Task: estimate the DFT-r2SCAN result for LiPN2 [I-42d, No. 122].
Answer: average LO phonon energy 110 meV

Task: estimate the DFT-r2SCAN result for ordered Cd0.5Zn0.5S [P-4m2, No. 115].
Answer: average LO phonon energy 38 meV

Q: What does r2SCAN+rVV10 and r2SCAN give for BaSr2Sb2 [P-3m1, No. 164]?
A: The average LO phonon energy is 17 meV.

Q: What does r2SCAN+rVV10 and r2SCAN give for KHo2CuSe4 [Cmcm]?
A: The average LO phonon energy is 21 meV.

Q: What does DFT-r2SCAN give for BiScO4 [Cmmm]?
A: The average LO phonon energy is 69 meV.

Task: estimate the DFT-r2SCAN result for Cu2MgSiS4 [I-42m].
Answer: average LO phonon energy 47 meV

Q: What does DFT-r2SCAN give for LaIn3S6 [P21/m]?
A: The average LO phonon energy is 32 meV.

Q: What does r2SCAN+rVV10 and r2SCAN give for Ba2ZnSb2 [Ibam, No. 72]?
A: The average LO phonon energy is 17 meV.

Q: What does DFT-r2SCAN give for Pr3Si2S8Br [C2/c, No. 15]?
A: The average LO phonon energy is 26 meV.

Q: What does r2SCAN+rVV10 and r2SCAN give for InSe2 [C2/m, No. 12]?
A: The average LO phonon energy is 22 meV.

Q: What does r2SCAN+rVV10 and r2SCAN give for TlGeI3 [Pnma, No. 62]?
A: The average LO phonon energy is 14 meV.

Q: What does r2SCAN+rVV10 and r2SCAN give for rhombohedral CsGeBr3?
A: The average LO phonon energy is 20 meV.

Task: estimate the r2SCAN+rVV10 and r2SCAN result for ReTe2 [P-1].
Answer: average LO phonon energy 22 meV

Task: estimate the DFT-r2SCAN result for Ba2AuScO6 [Fm-3m, No. 225].
Answer: average LO phonon energy 61 meV

Task: estimate the r2SCAN+rVV10 and r2SCAN result for CsDyZnSe3 [Cmcm, No. 63].
Answer: average LO phonon energy 22 meV

Q: What does DFT-r2SCAN give for Cu3NbTeSe3 [R3m, No. 160]?
A: The average LO phonon energy is 28 meV.

Q: What does DFT-r2SCAN give for zinc blende Ge0.5Si0.5?
A: The average LO phonon energy is 52 meV.

Task: estimate the DFT-r2SCAN result for ZnMoN2 [P63/mmc, No. 194].
Answer: average LO phonon energy 31 meV

Q: What does DFT-r2SCAN give for arsenopyrite-type RuSbTe [P21/c, No. 14]?
A: The average LO phonon energy is 30 meV.

Q: What does DFT-r2SCAN give for La2PtO4 [Cmce, No. 64]?
A: The average LO phonon energy is 47 meV.

Task: estimate the DFT-r2SCAN result for skutterudite IrP3 [Im-3, No. 204].
Answer: average LO phonon energy 40 meV

Task: estimate the r2SCAN+rVV10 and r2SCAN result for Ba2GeSb4S10 [P42/mbc].
Answer: average LO phonon energy 26 meV

Q: What does DFT-r2SCAN give for MgZn2S3 [Cmc21, No. 36]?
A: The average LO phonon energy is 45 meV.

Task: estimate the r2SCAN+rVV10 and r2SCAN result for In2Se3 [I41md, No. 109].
Answer: average LO phonon energy 20 meV